Computed values

DFT-r2SCAN predicts that Hf3AlCN (P-3m1) has a states at the Fermi level per eV per atom of its element (Hf 5d) of 0.53, a states at the Fermi level per eV per atom of its element (Al 3p) of 0.14, a states at the Fermi level per eV per atom of its element (C 2p) of 0.047 and a states at the Fermi level per eV per atom of its element (N 2p) of 0.090.
r²SCAN+rVV10 gives Y5Sn2Bi2 (Cmce) a mean Bader charge (Y) of 1.54 e, a mean Bader charge (Sn) of -2.02 e and a mean Bader charge (Bi) of -1.84 e.
r²SCAN shifted to the HSE06 gap predicts that beta-cupric pyrophosphate has an onset of direct absorption at 1 per μm of 4.34 eV, a calculated onset above band gap of 0.10 eV, an onset of direct absorption at 10 per μm of 4.63 eV, a direct absorption at 589 nm of 0.00 per μm and an efficiency of an ideal solar cell 0.5 μm thick by direct absorption of 0.0 %.
DFT-r2SCAN predicts that SrCuAgSn2 (I-4m2) has a formation energy of -0.34 eV/atom.
DFT-r2SCAN predicts that Mn2FeGa3 (Cmce) has an electrons per atom (filled shells, Ga 4p) of 2.5 and a band centre from the Fermi level (filled shells, Ga 4p) of -4.04 eV.
DFT-r2SCAN predicts that NdSmO2Cl2 (P4mm) has a mean Bader basin volume (Nd) of 16.9 Å³, a mean Bader basin volume (Sm) of 16.1 Å³, a mean Bader basin volume (O) of 12.5 Å³ and a mean Bader basin volume (Cl) of 25.6 Å³.
r²SCAN with spin–orbit coupling predicts that Rb2Hf(PO4)2 (P-3) has a valence spin splitting of 0.00 meV, a valence spin splitting coefficient α of 0.00 eV Å, a conduction spin splitting of 0.00 meV and a conduction spin splitting coefficient α of 0.00 eV Å.
DFT-r2SCAN gives Hf6PdGa2 (P-62m) a colour CIELAB (L*) of 77, a colour CIELAB (a*) of -1, a colour CIELAB (b*) of -3 and a colour CIELAB (C*) of 3.
r²SCAN+rVV10 predicts that SnGeSe3 (P-31m) has a plasma frequency of 2.41 eV, a rms Fermi velocity of 3.50 ×10⁵ m/s, a resistivity times mean free path of 35.4 ×10⁻¹⁶ Ω m², a lowest plasma frequency of 2.37 eV, a highest plasma frequency of 2.47 eV and a resistivity times mean free path along best axis of 31.0 ×10⁻¹⁶ Ω m².
DFT-r2SCAN gives HfTi2 (Cmcm) an interband ε2 (0.5 eV) of 45, an interband ε2 (0.75 eV) of 50, an interband ε2 (1 eV) of 42, an interband ε2 (1.25 eV) of 35, an interband ε2 (1.5 eV) of 30 and an interband ε2 (2 eV) of 29.
r²SCAN+rVV10 gives BaPt(CN)4·4H2O (C2/c) an elastic constant (C46) of -1.3 GPa.
DFT-HSE06 predicts that Rb2LiRhF6 (R-3m) has a calculated band gap of 4.49 eV.
DFT-r2SCAN predicts that Li2CdSn (F-43m) has a permittivity at 633 nm (ε1) of 14 and a permittivity at 633 nm (ε2) of 24.
r²SCAN+U gives MgCoP2O7 (P-1) a mean Bader basin volume (Mg) of 4.8 Å³, a mean Bader basin volume (Co) of 10.5 Å³, a mean Bader basin volume (P) of 2.7 Å³ and a mean Bader basin volume (O) of 14.1 Å³.
r²SCAN+rVV10 predicts that CeAgBr6 (P-1) has a nearest neighbours (Ag–Br) of 2.62 Å and a nearest neighbours (Ce–Br) of 2.72 Å.
DFT-r2SCAN predicts that Sc6GeSe5 (C2/m) has a reflectance (450 nm) of 29 %, a reflectance (550 nm) of 27 %, a reflectance (633 nm) of 19 % and a reflectance (650 nm) of 19 %.
r²SCAN+U predicts that KCdPuBr6 (P-31c) has a mean Bader charge (K) of 0.87 e, a mean Bader charge (Cd) of 1.11 e, a mean Bader charge (Pu) of 1.97 e and a mean Bader charge (Br) of -0.66 e.
r²SCAN+rVV10 gives SrLa4Se5 (I4/mmm) a states at the Fermi level of 0.52 per eV per atom.
r²SCAN shifted to the HSE06 gap with spin–orbit coupling predicts that NaLuTe2 (R-3m) has a calculated onset above band gap of 1.28 eV, an onset of direct absorption at 10 per μm of 3.05 eV, a direct absorption at 589 nm of 0.00 per μm and an efficiency of an ideal solar cell 0.5 μm thick by direct absorption of 3.0 %.
DFT-HSE06 gives NHS7 (Pnma) a calculated band gap of 3.62 eV.
DFT-r2SCAN predicts that MgSn2O3 (Pnma) has a field gradient Vzz (Mg) of 1.94 ×10²¹ V/m², a field gradient's asymmetry (Mg) of 0.06, a quadrupole coupling size (Mg) of 9.32 MHz and a highest NQR line (Mg) of 2.79 MHz.
DFT-HSE06 predicts that C8H12Li2N2O13 (P21/m) has a calculated band gap of 4.08 eV.
DFT-r2SCAN predicts that BaRhNbO6 (C2) has a mean Bader basin volume (Ba) of 25.1 Å³, a mean Bader basin volume (Rh) of 10.5 Å³, a mean Bader basin volume (Nb) of 9.4 Å³ and a mean Bader basin volume (O) of 15.2 Å³.
DFT-r2SCAN predicts that Ca3AgAu2 (Cmmm) has a resistivity times mean free path along worst axis of 10.1 ×10⁻¹⁶ Ω m².
r²SCAN+U gives SrLaFeRuO6 (Pc) (remark: Some of its fitted couplings may be false, so none of these values can be relied on) a Neel temperature of 154 K, a mean field temperature of 215 K, a Curie Weiss temperature of -11 K, a magnon bandwidth of 68 meV, a fastest magnon speed of 8.7 km/s and a slowest magnon speed of 6.7 km/s.
DFT-r2SCAN gives Pd2ZnIn4 (R-3m) an interband ε2 (0.5 eV) of 69, an interband ε2 (0.75 eV) of 57, an interband ε2 (1 eV) of 33, an interband ε2 (1.25 eV) of 21, an interband ε2 (1.5 eV) of 20 and an interband ε2 (2 eV) of 12.
DFT-r2SCAN predicts that Y2Pt2Sn (P4/mbm) has a calculated band gap of 0.00 eV.
DFT-r2SCAN gives SrRhIrSn2 (P4/nmm) a width of hyperbolic range of 0.00 eV and a mean interband ε2 from 800 to 2500 nm of 39.
DFT-r2SCAN gives FeIr6Ga5 (Immm) a mean Bader basin volume (Fe) of 9.3 Å³, a mean Bader basin volume (Ir) of 17.9 Å³ and a mean Bader basin volume (Ga) of 9.7 Å³.
r²SCAN+U+rVV10 gives K2CuVCl6 (C2) an electrons per atom (filled shells, K 3p) of 6.0, a band centre from the valence band top (filled shells, K 3p) of -13.15 eV, an electrons per atom (filled shells, Cu 3d) of 9.8, a band centre from the valence band top (filled shells, Cu 3d) of -0.78 eV, an electrons per atom (filled shells, V 3d) of 3.4 and a band centre from the valence band top (filled shells, V 3d) of -2.50 eV.
r²SCAN+rVV10 shifted to the HSE06 gap gives AgCu2Cl6 (P-1) a refractive index at long wavelengths of 2.47, an electronic permittivity of 6.10, a birefringence at long wavelengths of 0.602, a birefringence at 589 nm of 0.447, an onset of direct absorption at 1 per μm of 1.85 eV and a calculated onset above band gap of 0.75 eV.
DFT-r2SCAN predicts that Au6In (P4/mmm) has a permittivity at 633 nm (ε1) of -17 and a permittivity at 633 nm (ε2) of 6.8.